Computed values

| Crystal | Space group | System | Theory | Remark | Formation energy [eV] |
|---|---|---|---|---|---|
| vacancy-ordered double perovskite Rb2WCl6 | Fm-3m | neutral W interstitial, 36-atom cell, from the pure elements | DFT-LDA | doubtful: it includes the strain energy of another functional's geometry | 3.10 |
| Ba3P4 | Cc, #9 | neutral vacant Ba site (site 2 of 2), 28-atom supercell, P-rich conditions | GGA-PBE | - | 1.54 |
| Al2InP3 | Imm2, #44 | neutral Al-on-P antisite defect (next to 2 Al and 2 In), 30-atom supercell, elemental reference states | GGA-PBEsol | - | 3.65 |
| GaAl2BN4 | Aem2 | neutral N interstitial, 32-atom cell, from the pure elements | SevenNet-0+D3(BJ) (machine-learned potential) | - | 3.15 |
| GeSiCSn | R3m | neutral Si vacancy, 28-atom cell, from the pure elements | AM05 | doubtful: it includes the strain energy of another functional's geometry | 2.65 |
| AgAlCu | P3m1, #156 | neutral vacant Al site, 27-atom supercell, elemental reference states | PBE+rVV10L | doubtful: it includes the strain energy of another functional's geometry | 0.95 |
| Mg2GeO4 | Fd-3m | neutral O vacancy, 28-atom cell, from the pure elements | GGA-PBEsol | - | 4.62 |
| MoSe2Te2W | P3m1, #156 | neutral vacant Mo site, 24-atom supercell, elemental reference states | rev-vdW-DF2 | - | 3.66 |
| ordered W0.25Mo0.75N | P-3m1, #164 | neutral vacant N site (next to 3 Mo and 3 W), 32-atom supercell, elemental reference states | PET-OMat-S (machine-learned potential) | - | 1.04 |
| AlInN7Sc5 | Cm, #8 | neutral O interstitial defect, 28-atom supercell, elemental reference states | GGA-PBEsol | - | 0.00 |
| germanium (Ge) | Ia-3, #206 | neutral Ar interstitial defect, 32-atom supercell, elemental reference states | PET-OMat-S (machine-learned potential) | - | 3.48 |
| chalcopyrite-type zinc germanium phosphide | - | neutral vacant Zn site, 32-atom supercell, elemental reference states | BLYP | doubtful: it includes the strain energy of another functional's geometry | 2.31 |